Computed values

Li2TeS3 in P21/c, (011) surface
functional: r2SCAN
surface energy per unit area: 0.20 J/m^2

V2WMo in Fm-3m, (331) surface
functional: r2SCAN
surface energy per unit area: 3.20 J/m^2

InCa (110) surface in Pm3̄m
functional: r2SCAN
surface energy per unit area: 0.69 J/m^2

Na6LiBa2 in P-3m1, (02-21) surface
functional: r²SCAN+rVV10
surface energy per unit area: 0.32 J/m^2

GaNi₅Fe₂ (001) surface in P4/mmm
functional: r2SCAN
surface energy per unit area: 2.03 J/m^2

In₂Hg₂Te (011̄2) surface in R3̄m
functional: r²SCAN+rVV10
surface energy per unit area: 0.49 J/m^2

InSiSe₃ (0001) surface in P3̄1m
functional: r2SCAN
surface energy per unit area: 0.03 J/m^2

NiZr₃B₃ (021) surface in Cmcm, non-spin-polarized
functional: r2SCAN
surface energy per unit area: 2.27 J/m^2

Zn₃Pd₄Y₂ (010) surface in Cmce
functional: r2SCAN
surface energy per unit area: 1.34 J/m^2

GaTi₂N MAX phase (101̄0) surface
functional: r²SCAN+rVV10
surface energy per unit area: 2.02 J/m^2

Ga₇AsSe₂₀ (001) surface in Cm
functional: r²SCAN+rVV10
surface energy per unit area: 0.21 J/m^2

Ga₅Ag₁₂Ca₂ (022̄1) surface in R3̄m
functional: r2SCAN
surface energy per unit area: 0.91 J/m^2